DFT results

aqueous [Si(H3SiO4)2(OH)2], tetrahedral, singlet, ligand bound by 2 O, protonated at O ×6; ligand, in any protonation state: silicate
functional: B3LYP-D4/C-PCM with 12 explicit outer waters
average distance between Si and the ligand's coordinating O: 1.632 Å
average Si–O(hydroxide) bond length: 1.626 Å
number of hydrogen bonds donated to outer-sphere water molecules: 6
number of HOH···solute hydrogen bonds from the outer waters: 5